DFT results

cubic TiFeNiZn (F4̄3m), with the lattice vectors of TiFeNiAl / mBEEF (remark: doubtful) / net magnetization 0.0 μB/atom
zincblende gallium antimonide (F4̄3m), -1.6% (001) biaxial strain / DFT (r2SCAN) / computed lowest direct band-gap energy E_dir 0.467 eV; vs experiment: unstrained GaSb (zincblende, F-43m): band gap 0.73 eV (300 K)